When the Ca3Ir2Ge4(010) surface (space group C2/m, No. 12) (8.6-Å-thick slab) is calculated with r2SCAN, the work function Φ is 4.0 eV. When Cs substituting for Rb in RbKPtTe2 (space group Imm2) (1 in 8) is calculated with evGW0@r2SCAN, the computed widest gap in the density of states around EF is 2.072 eV and the computed gap between the highest occupied and lowest unoccupied levels is 2.072 eV. When a neutral Ti vacancy (site 1 of 3) in Ti5C3P2 (space group R-3m, No. 166) (simulation box of 40 atoms) is calculated with PBEsol, the average DOS within approximately ±0.4 eV of the Fermi level is 0.432 states/eV per atom. We ran PBEsol on ordered Mg0.5Zn0.5O (space group Pmmn, No. 59) and found that its atomic volume is 10 Å³ per atom. When ZrTi2Fe2Cu (space group I4mm, No. 107) is calculated with PET-OMat-S (machine-learned potential), the bulk modulus is 142 GPa. We ran r2SCAN on PdCuGa (space group I4mm) and found that its average DOS within approximately ±0.2 eV of the Fermi level is 0.323 states/eV per atom and its mean Fermi velocity ⟨vF⟩ is 9.696 10⁵ m/s. When CaV2O5 (space group Pmmn, No. 59) is calculated with PBEsol (remark: doubtful), the highest spin moment of any atom is 0.625 μB. We ran r2SCAN on a Mg-for-Pb substitution in PbSe2 (space group I4/mcm, No. 140) (sublattice concentration 1/8) and found that its computed gap between the highest occupied and lowest unoccupied levels is 0.197 eV. We ran HSE06 on Sc2In3 (space group P4/m, No. 83) and found that its average DOS within approximately ±0.2 eV of the Fermi level is 0.511 states/eV per atom. We ran r2SCAN+rVV10 on the Sc2SiS(11-20) surface (space group R-3m, No. 166) (5.5-Å-thick slab) and found that its work function Φ is 4.1 eV. We ran r2SCAN on Mn substituting for Fe in FePt2Zn (space group P4/mmm) (1 in 8) and found that its average DOS within approximately ±0.4 eV of the Fermi level is 0.414 states/eV per atom, its degree of spin polarisation around EF is -43.40 %, its total magnetization of the cell is 30.19 μB and its highest spin moment of any atom is 4.029 μB. When a Cu-for-Zn substitution in Sr3CoZnO6 (space group R-3c, No. 167) (sublattice concentration 1/4) is calculated with PBEsol, the average DOS within approximately ±0.4 eV of the Fermi level is 0.374 states/eV per atom, the degree of spin polarisation around EF is -72.50 %, the total magnetization of the cell is 3 μB and the highest spin moment of any atom is 0.666 μB. When a Na-for-Al substitution (site 1 of 2) in CaAl2O4 (space group P21/m, No. 11) (sublattice concentration 1/8) is calculated with LDA (remark: doubtful: it includes the strain energy of another functional's geometry), the substitution energy E_sub is 8.7 eV. We ran r2SCAN on a neutral Ga-on-Cr antisite in Zn2Cr3GaSe8 (space group R-3m, No. 166) (simulation box of 28 atoms) (remark: not the ground state) and found that its total magnetization of the cell is 15 μB and its highest spin moment of any atom is 3.030 μB. We ran PBEsol on In2AlAs3 (space group P-3m1, No. 164) and found that its E_form is -0.1 eV/atom. We ran HSE06+D3 on a 2D sheet of ordered W0.5Mo0.5S0.5Se1.5 (space group P2/m, No. 10) (2-layer slab) and found that its electron affinity χ is 3.9 eV.